DFT results

When the reaction Hf(NMe2)4 → C8H23HfN4* + H* (by C-H scission; Hf(NMe2)4 = tetrakis(dimethylamido)hafnium) at a full inhibitor layer of hexafluoroacetylacetone (enol) (bound by Hhfac → C5HO2F6* + ½ H2; 2.5 per nm²), less one molecule per cell, on pristine Ru(0001) (surface cell area 1.57 nm²) is calculated with rev-vdW-DF2//r2SCAN+rVV10 (remark: not checked against measurements), the ΔE_TS (vs. separated reactants) is -1.17 eV, the ΔE‡ (from the adsorbed state) is 0.18 eV, the inhibitor-induced shift in transition-state energy (inhibited minus uninhibited surface, each at its best site) is 1.66 eV and the reaction energy with the products still adsorbed, referenced to the separated reactants is -1.68 eV.

We ran HSE06-D3(BJ)//r2SCAN+rVV10 on the reaction [C4H7O2]* + MoO2Cl2 → Cl* + [C4H7O2]MoO2Cl at a full inhibitor layer of butanoic acid (bound by nPrCOOH + OH* → C4H7O2* + H2O; 3.4 per nm²), less one molecule per cell, on a-SiO2 with an OH site density of 4.1 sites/nm² (surface cell area 1.45 nm²) (remark: not checked against measurements; from a constrained structure, not a true saddle; one patch of a glass that a learned potential made; the slab has a lower form) and found that its ΔE_TS (vs. separated reactants) is 0.72 eV and its ΔE‡ (from the adsorbed state) is 1.51 eV.

When the reaction AlEt3 → AlEt2* + Et* (AlEt3 = triethylaluminium) at a full inhibitor layer of (dimethylamino)trimethylsilane (bound by SiMe3(NMe2) → SiC5H14N* + ½ H2; 2.0 per nm²), less one molecule per cell, on pristine W(110) (surface cell area 1.48 nm²) is calculated with optB88-vdW//r2SCAN+rVV10 (remark: not checked against measurements), the ΔE_TS (vs. separated reactants) is -2.05 eV, the ΔE‡ (from the adsorbed state) is 0.24 eV, the inhibitor-induced shift in transition-state energy (inhibited minus uninhibited surface, each at its best site) is 0.11 eV and the reaction energy with the products still adsorbed, referenced to the separated reactants is -2.20 eV.

We ran HSE06-D3(BJ)//r2SCAN+rVV10 on the reaction [C5HF6O2]* + HfCp(NMe2)3 → NMe2* + [C5HF6O2]Hf(C5H5)(NMe2)2 (HfCp(NMe2)3 = (cyclopentadienyl)tris(dimethylamido)hafnium) at a full inhibitor layer of hexafluoroacetylacetone (enol) (bound by Hhfac + NH2* → C5HO2F6* + NH3; 1.7 per nm²) on a-Si3N4 with 4.3 NH2/nm² and 4.3 NH/nm² (surface cell area 1.16 nm²) (remark: not checked against measurements; a higher saddle may lie on the way; its edge-sharing tetrahedra may be unusually reactive; one patch of a glass that a learned potential made; the slab has a lower form) and found that its ΔE_TS (vs. separated reactants) is 2.77 eV and its ΔE‡ (from the adsorbed state) is 3.37 eV.

We ran rev-vdW-DF2//r2SCAN+rVV10 on the reaction Mo(C6H6)2 → C12H11Mo* + H* (by C-H scission) at a full inhibitor layer of (dimethylamino)trimethylsilane (bound by SiMe3(NMe2) → SiC5H14N* + ½ H2; 2.0 per nm²), less one molecule per cell, on pristine Mo(110) (surface cell area 1.54 nm²) (remark: not checked against measurements; a structure isn't fully relaxed) and found that its ΔE_TS (vs. separated reactants) is -2.65 eV, its inhibitor-induced shift in transition-state energy (inhibited minus uninhibited surface, each at its best site) is 0.28 eV and its reaction energy with the products still adsorbed, referenced to the separated reactants is -3.26 eV.

When the reaction O-H* + MoO2Cl2 → O-MoO2Cl* + HCl at a full inhibitor layer of 1,2,4-triazole (bound by triazole + OH* → C2H2N3* + H2O; 2.7 per nm²), less one molecule per cell, on a-Al2O3 with an OH site density of 7.2 sites/nm² (surface cell area 1.11 nm²) is calculated with rev-vdW-DF2//r2SCAN+rVV10 (remark: not checked against measurements; one patch of a glass that a learned potential made; the slab has a lower form), the ΔE_TS (vs. separated reactants) is -0.60 eV, the ΔE‡ (from the adsorbed state) is 0.65 eV and the energy of the separated products relative to the separated reactants is -0.62 eV.